Task: estimate the HSE06 result for LuBiO2Se (P21/m, monoclinic).
Answer: calculated bandgap 2.70 eV